Computed values

AlCu$_{2}$Ba in P6$_{3}$/mmc, (10$\bar{1}$0)-oriented surface, 11.1 Å slab
functional: DFT (PBEsol)
workfunction: 2.94 eV

AlNiSc in P$\bar{6}$2m, (10$\bar{1}$0)-oriented surface, 5.9 Å slab
functional: DFT (PBEsol)
workfunction: 3.34 eV

Zn$_{2}$Zr$_{3}$La$_{2}$ in R3m, (11$\bar{2}$0)-oriented surface, 10.2 Å slab
functional: HSE06 hybrid DFT
workfunction: 3.19 eV

AgZrHf in I4mm, (100)-oriented surface, 6.4 Å slab
functional: r2SCAN meta-GGA
workfunction: 3.43 eV

Cu$_{5}$Pd$_{6}$Ta, (010)-cut slab, film thickness ca. 12 Å, Miller indices {110} in the underlying tetragonal lattice, Ag substitution at the outermost Cu positions
functional: HISS
workfunction: 4.40 eV

In$_{3}$PAs$_{2}$ in P$\bar{3}$m1, (10$\bar{1}$0)-oriented surface, 6.8 Å slab
functional: HISS
workfunction: 4.36 eV

Ni$_{2}$Se$_{3}$ in R$\bar{3}$c, (0001)-oriented surface, 13.0 Å slab
functional: DFT (PBEsol)
workfunction: 5.09 eV

AgPtY$_{2}$ in P4/mmm, (110)-oriented surface, 5.0 Å slab
functional: HSE06 hybrid DFT
workfunction: 3.01 eV

Ti3Co2Cu in P-3m1, (10-10) surface, 14.5 Å film
functional: DFT (PBEsol)
workfunction: 3.88 eV

NbNi4P2 in P42/mnm, (001) surface, 7.0 Å film
functional: r2SCAN meta-GGA
workfunction: 4.73 eV

Zr3Sn in Pm-3m, (111) surface, 7.6 Å film
functional: r2SCAN meta-GGA
workfunction: 4.04 eV

MoNbSe$_{4}$, 2D form
functional: optB86b-vdW
workfunction: 5.65 eV

SrIrCoB2 in I-4m2, (100) surface, 5.6 Å film
functional: HSE12s
workfunction: 3.71 eV

WNbS$_{3}$Se, 2D form
functional: DFT-LDA
remark: doubtful
workfunction: 6.09 eV

In$_{2}$CuPd$_{3}$ in P4/mmm, (101)-oriented surface, 9.2 Å slab
functional: mBEEF
workfunction: 4.32 eV

Sc5IrNi4 in P4/mmm, (110) surface, 8.8 Å film
functional: r2SCAN meta-GGA
workfunction: 3.67 eV

InAgKCl$_{6}$ in C2, (100)-oriented surface, 13.8 Å slab
functional: DFT-LDA
workfunction: 6.74 eV

WYO$_{4}$ in C2/c, (010)-oriented surface, 16.4 Å slab
functional: SG4
workfunction: 3.40 eV

Sn$_{3}$AuSb in P2$_{1}$/c, (001)-oriented surface, 12.0 Å slab
functional: DFT (PBEsol)
workfunction: 4.06 eV

RuNb$_{2}$Si$_{2}$ in P4/mbm, (100)-oriented surface, 9.1 Å slab
functional: HSE06 hybrid DFT
remark: doubtful: the k-mesh, or the interpolation on it, may be too coarse
workfunction: 4.52 eV

SnSeTe in C2/m, (100)-oriented surface, 5.8 Å slab
functional: DFT (PBEsol)
workfunction: 5.38 eV

Ir$_{5}$Ta in Cmmm, (100)-oriented surface, 5.8 Å slab
functional: r2SCAN+SOC
workfunction: 5.09 eV

NiScMg in Cmcm, (001)-oriented surface, 3.8 Å slab
functional: mBEEF
workfunction: 3.62 eV

3R-GaCuO$_{2}$, (10$\bar{1}$0)-oriented surface, 6.0 Å slab
functional: DFT-LDA
workfunction: 6.24 eV

CaLaZnIn in F-43m, (110) surface, 10.7 Å film
functional: DFT-LDA
workfunction: 3.52 eV

Rh$_{2}$FeTi$_{3}$ in P4/mmm, (110)-oriented surface, 6.2 Å slab
functional: r2SCAN+rVV10
workfunction: 4.51 eV

Ti2O3, (11-20) film, about 8 Å thick, with S for the outermost O
functional: DFT-LDA
workfunction: 5.15 eV

MoPAs in C2/m, (110)-oriented surface, 8.9 Å slab
functional: HLE17
workfunction: 5.66 eV

Bi$_{4}$AuPd in P2$_{1}$/c, (010)-oriented surface, 3.4 Å slab
functional: DFT (PBEsol)
workfunction: 4.61 eV

Pu2Pd2In in P4/mbm, (100) surface, 7.4 Å film
functional: DFT (PBEsol)
remark: not the ground state
workfunction: 3.11 eV

Mg3PdZn in C2/m, (001) surface, 11.3 Å film
functional: r2SCAN+SOC
workfunction: 3.71 eV

AlZn$_{4}$Au$_{5}$ in P4/mmm, (110)-oriented surface, 6.7 Å slab
functional: DFT (PBEsol)
workfunction: 4.75 eV